{"formula": "the gas-phase dissociative ionization e⁻ + SbMe2(OiPr) → SbMe2⁺ + OiPr + 2 e⁻", "xc": "CCSD(T)//ωB97X-D3(BJ)", "remark": "not checked against measurements", "thermochemical onset at 0 K [eV]": 10.64}
{"formula": "process e⁻ + Nb(SiH3)Cl4 → NbCl4⁻ + SiH3 (DEA, gas phase)", "xc": "CCSD(T)//ωB97X-D3(BJ)", "remark": "not checked against measurements", "thermochemical onset at 0 K [eV]": -1.12}
{"formula": "gas-phase dissociative electron attachment e⁻ + MgH(NEt2) → MgH + NEt2⁻", "xc": "r2SCAN-D4//ωB97X-D3(BJ)", "remark": "not checked against measurements", "thermochemical onset at 0 K [eV]": 2.19}
{"formula": "gas-phase ion-pair formation e⁻ + AsMe2(SiMe3) → AsMe2⁻ + SiMe3⁺ + e⁻", "xc": "B2GP-PLYP-D3(BJ)//ωB97X-D3(BJ)", "remark": "not checked against measurements", "thermochemical onset at 0 K [eV]": 8.40}
{"formula": "the gas-phase dissociative ionization e⁻ + RhCp(PH3) → RhCp⁺ + PH3 + 2 e⁻", "xc": "CCSD(T)//ωB97X-D3(BJ)", "remark": "not checked against measurements; a ground state's spin is unsure", "thermochemical onset at 0 K [eV]": 8.09}
{"formula": "the gas-phase ion-pair formation e⁻ + ScCl2(NMe2) → ScCl(NMe2)⁺ + Cl⁻ + e⁻", "xc": "ωB97M-V//ωB97X-D3(BJ)", "remark": "not checked against measurements", "thermochemical onset at 0 K [eV]": 7.81}
{"formula": "dissociative electron ionisation of isolated TeH(NiPr2) (products: TeH, rearranged NiPr2⁺, 2 e⁻)", "xc": "PBE0-D3(BJ)//ωB97X-D3(BJ)", "remark": "not checked against measurements", "thermochemical onset at 0 K [eV]": 6.21}
{"formula": "the gas-phase dissociative electron attachment e⁻ + MoOCl(OiPr) → MoCl(OiPr)⁻ + O", "xc": "CCSD(T)//ωB97X-D3(BJ)", "remark": "not checked against measurements; a large triples correction", "thermochemical onset at 0 K [eV]": 5.36}